{"compound": "monoclinic Li2AgPSeS3", "space_group": "Cm", "method": "PBEsol", "polycrystalline longitudinal sound velocity [km s⁻¹]": 4.143, "aggregate shear-wave velocity V_S [km s⁻¹]": 1.978, "elastic Debye temperature θ_D [K]": 243.7}
{"compound": "monoclinic Ba2CuNiO4", "space_group": "C2/m", "system": "-3% biaxial strain in the (001) plane, other dimensions held", "method": "LDA+U", "largest on-site spin moment [μB]": 0.573}